DFT results

transition-state theory on PBEsol predicts that one Mn adatom at the A step of Rh(111), the step with a square microfacet (remark: the same calculation in r2SCAN+rVV10 missed its lab check on barriers; only a scale, as the barrier is under 3 kT) has a k$_{terrace}$ per path for hopping (T = 400 °C) of 2e+11 s⁻¹.
transition-state theory on PBEsol with r2SCAN+rVV10's prefactor predicts that a single Cu adatom at a B step (with a triangular microfacet) of Os(0001) (remark: the same calculation in r2SCAN+rVV10 missed its lab check on barriers; only a scale, as the barrier is under 3 kT) has a k$_{terrace}$ per path for hopping (T = 400 °C) of 1.2e+11 s⁻¹.